Simulation summary

C3S2 (Cmce) by LDA -> computed energy band gap 1.7 eV
CeSF (P4/nmm) by r2SCAN+SOC -> net magnetization 0.3 μB/atom
ScInAl2N4 (P4/mmm) by HSE06+BSE -> index of refraction n at a wavelength of 589 nm accounting for electron-hole attraction 2.710
V3Ta3Ti2 (Immm) by LDA (remark: doubtful: it includes the strain energy of another functional's geometry) -> E_f 0.1 eV/atom